La2Be2O5 (C2/c): theory against experiment

Density. Calculations give 6.11 g/cm³ with HSE06, 6.25 g/cm³ with HSEsol, 6.18 g/cm³ with PBEsol, 6.07 g/cm³ with r2SCAN and 6.1 g/cm³ with r2SCANh. Experiment gives 6.061 g/cm³ (monoclinic, single crystal, X-ray density, X-ray diffraction).

Lattice thermal conductivity at 300 K. Calculations give 2.27 W/(m K) with Boltzmann equation in the hybrid HSE06, by the Boltzmann equation in HSE06, 2.71 W/(m K) with Boltzmann equation in r2SCAN, 2.7 W/(m K) with r2SCAN and 8.6 W/(m K) with Slack's formula on r2SCAN's elastic constants. In the lab it is 5 W/(m K) (thermal conductivity, laser rod material) and 0.047 W/(cm K), or 4.7 W/(m K) (thermal conductivity, monoclinic, single crystal).

Static dielectric constant. Calculations give 35.3 with r2SCANh and 36.8 with r2SCAN. Experiment gives 25.